With HSE06+D3, we obtain for Xe in P6₃/mmc (4.5 GPa) a calculated bandgap energy of 7.73 eV. Experiment gives Xe (solid, Fm-3m) at ambient pressure a band gap of 9.28 eV (exciton absorption spectrum).